Calculated properties

Within r²SCAN with HSE06's shift, S-Sb-Si glass (21 at.% Sb and 18 at.% Si, balance S) (remark: a learned potential made the glass) is found to have a refractive index at 1550 nm of 2.335.
Within r²SCAN with HSE06's shift, amorphous Si71Mg24Y5 oxynitride with 53% N (remark: a learned potential made the glass) is found to have a calculated Tauc gap of 4.98 eV and a refractive index at 633 nm of 1.838.
Within r²SCAN with HSE06's shift, Se-Te-As glass (39 at.% Te and 13 at.% As, balance Se) (remark: a learned potential made the glass) is found to have a refractive index at 1550 nm of 4.083.
amorphous Si71Al29 oxynitride with 28% N was studied in r²SCAN+rVV10 (remark: a learned potential made the glass), where its density equals 2.712 g/cm³, its Young's modulus equals 128 GPa, its mean coordination of the cations equals 4.04, its mean bond length equals 1.707 Å and its formation energy equals -2.41 eV/atom.
Within r²SCAN with HSE06's shift, amorphous Sb53As17Se30 (remark: a learned potential made the glass) is found to have a refractive index at 1550 nm of 4.902.
amorphous La55Al17Ta17Ti11 oxide was studied in r²SCAN+rVV10 (remark: a learned potential made the glass), where its density equals 6.111 g/cm³, its Young's modulus equals 96.6 GPa, its mean coordination of the cations equals 6.31, its mean bond length equals 2.284 Å and its formation energy equals -3.55 eV/atom.
Si-C-H-O glass (35 at.% C, 21 at.% H and 6 at.% O, balance Si, density 2.064 g/cm³) was studied in r²SCAN+rVV10 (remark: a learned potential made the glass), where its Young's modulus equals 120 GPa, its mean bond length equals 1.892 Å, its formation energy equals -0.141 eV/atom and its pressure equals -5.5 GPa.
Within r²SCAN with HSE06's shift, amorphous Al71Nb29 oxide (remark: a learned potential made the glass) is found to have a calculated Tauc gap of 4.28 eV and a refractive index at 633 nm of 1.905.
Within r²SCAN with HSE06's shift, SiBaAlON glass (28.4 at.% Si, 5.2 at.% Ba, 3.7 at.% Al, 52.6 at.% O and 10 at.% N) (remark: a learned potential made the glass) is found to have a calculated Tauc gap of 5.74 eV and a refractive index at 633 nm of 1.613.
silicon calcium titanium boron oxide glass (Ca/(Si+Ca+Ti+B) = 0.16, Ti/(Si+Ca+Ti+B) = 0.15, B/(Si+Ca+Ti+B) = 0.11) was studied in r²SCAN+rVV10 (remark: a learned potential made the glass), where its density equals 2.507 g/cm³, its Young's modulus equals 59.0 GPa, its mean coordination of the cations equals 4.31, its mean bond length equals 1.808 Å and its formation energy equals -3.03 eV/atom.
Within r²SCAN+rVV10, amorphous Sb29Ge8Se53Te10 (remark: a learned potential made the glass) is found to have a density of 5.064 g/cm³, a Young's modulus of 18.7 GPa, a mean coordination of 2.58, a mean bond length of 2.610 Å and a formation energy of -0.165 eV/atom.
lead bismuth silicon lanthanum oxide glass (Bi/(Pb+Bi+Si+La) = 0.29, Si/(Pb+Bi+Si+La) = 0.19, La/(Pb+Bi+Si+La) = 0.17) was studied in r²SCAN+rVV10 (remark: a learned potential made the glass), where its density equals 7.172 g/cm³, its Young's modulus equals 43.9 GPa, its mean coordination of the cations equals 4.82, its mean bond length equals 2.247 Å and its formation energy equals -2.12 eV/atom.
zinc gallium magnesium indium oxide glass (Ga/(Zn+Ga+Mg+In) = 0.19, Mg/(Zn+Ga+Mg+In) = 0.17, In/(Zn+Ga+Mg+In) = 0.13) was studied in r²SCAN+rVV10 (remark: a learned potential made the glass), where its density equals 5.300 g/cm³, its Young's modulus equals 100 GPa, its mean coordination of the cations equals 4.46, its mean bond length equals 1.996 Å and its formation energy equals -1.88 eV/atom.
aluminum hafnium oxide glass (Hf/(Al+Hf) = 0.41) was studied in r²SCAN+rVV10 (remark: a learned potential made the glass), where its density equals 6.307 g/cm³, its Young's modulus equals 166 GPa, its mean coordination of the cations equals 5.42, its mean bond length equals 1.959 Å and its formation energy equals -3.44 eV/atom.
Within r²SCAN with HSE06's shift, Te-Si glass (39 at.% Si, balance Te) (remark: a learned potential made the glass; this method failed a lab check: Tauc gap, between like materials) is found to have a calculated Tauc gap of 1.13 eV.
S-Ge glass (15 at.% Ge, balance S) was studied in r²SCAN with HSE06's shift (remark: a learned potential made the glass), where its refractive index at 1550 nm equals 2.059.
AlBON glass (33.8 at.% Al, 8.5 at.% B, 46.2 at.% O and 11.5 at.% N) was studied in r²SCAN+rVV10 (remark: a learned potential made the glass), where its density equals 2.929 g/cm³, its Young's modulus equals 150 GPa, its mean coordination of the cations equals 4.18, its mean bond length equals 1.767 Å and its formation energy equals -2.66 eV/atom.
amorphous Al56Hf44 oxide was studied in r²SCAN with HSE06's shift (remark: a learned potential made the glass), where its calculated Tauc gap equals 5.82 eV and its refractive index at 633 nm equals 1.896.
Within r²SCAN+rVV10, aluminum tantalum niobium oxide glass (Ta/(Al+Ta+Nb) = 0.3, Nb/(Al+Ta+Nb) = 0.16) (remark: a learned potential made the glass) is found to have a density of 5.104 g/cm³, a Young's modulus of 107 GPa, a mean coordination of the cations of 5.00, a mean bond length of 1.886 Å and a formation energy of -3.07 eV/atom.
Within r²SCAN with HSE06's shift, amorphous In55Ge21Sn14W10 oxide (remark: a learned potential made the glass) is found to have a calculated Tauc gap of 3.14 eV and a refractive index at 633 nm of 2.011.
SiTaON glass (27 at.% Si, 7.6 at.% Ta, 50.4 at.% O and 15 at.% N) was studied in a learned potential, where its density equals 3.644 g/cm³, its number density equals 69.66 atoms/nm³ and its mean coordination of the cations equals 4.212.
Within r²SCAN+rVV10, amorphous Si64Zr25Al11 oxide (remark: a learned potential made the glass) is found to have a density of 3.056 g/cm³, a Young's modulus of 81.3 GPa, a mean coordination of the cations of 4.45, a mean bond length of 1.787 Å and a formation energy of -3.12 eV/atom.
Within r²SCAN with HSE06's shift, Se-Ge-Te glass (33 at.% Ge and 20 at.% Te, balance Se) (remark: a learned potential made the glass; this method failed a lab check: Tauc gap, between like materials) is found to have a calculated Tauc gap of 1.15 eV.
Se-Ge-Te-Si glass (25 at.% Ge, 14.1 at.% Te and 8 at.% Si, balance Se) was studied in HSE06 (remark: a learned potential made the glass), where its calculated gap without tail states equals 2.04 eV.